DFT results

| Compound | System | Method | Remark | Shortest Cl_ads–Ru_surf bond distance [Å] |
|---|---|---|---|---|
| HCl adsorbed on Ru(0001), with a quarter layer of O in hcp hollows (2×2) | coverage 0.99 per nm², intact | rev-vdW-DF2 | at best metastable, as a reacted form is lower in r2SCAN+rVV10 | 2.56 |